First-principles data

DFT-PBEsol run on NaLiTa2S4 [P-3m1] (remark: without LO-TO splitting) finished: highest Γ-point phonon frequency = 436 cm^-1
DFT-HSE06 run on Ir4Cu3Ge2 [P-3m1, trigonal] finished: formation energy from the elements = -0.13 eV per atom